compound  space group  theory  lowest optical phonon frequency at Γ (imaginary shown as negative) [cm-1]
tetragonal GaIn2PSb2  I-4m2, No. 119  GGA-PBEsol  41.35